Calculated properties

r²SCAN gives the (110) surface of La5As4S (#139) (6.1 Å film) a workfunction of 2.65 eV.
GGA-PBEsol gives Au5Pd (#10) a volumetric mass density of 18.29 g cm⁻³ and a mean separation ⟨d⟩ between palladium and its 12 closest neighbors of 2.849 Å.
r²SCAN predicts that AgYCaTe3 (#63) has an atomic volume of 29.9 Å³/atom.
r²SCAN predicts that a neutral vacant nitrogen site (next to 4 Hf and 2 Nb) in Nb2Hf2CN3 (#123) (32-atom cell, from the pure elements) (remark: doubtful) has an E_form of 2.80 eV.
r²SCAN predicts that CoCr2B2 (#127) has a magnetization M of 0.92 μB/atom.
GGA-PBEsol predicts that the (10-10) surface of Zn3Cu2Au3 (#189) (18.1 Å film) has an E_surf of 1.20 J m-2.
TM predicts that Sm2CN2O2 (#164) has a N(E) within ~0.2 eV of E_F of 0.786 states/eV per atom, a spin polarisation near the Fermi level of 100 % and a maximum atom-resolved spin moment of 4.916 Bohr magnetons.
MACE-MPA-0 (machine-learned potential) predicts that the (110) surface of Zr5C2N3 (#139) (9.2 Å film) has an E_surf of 1.71 J m-2.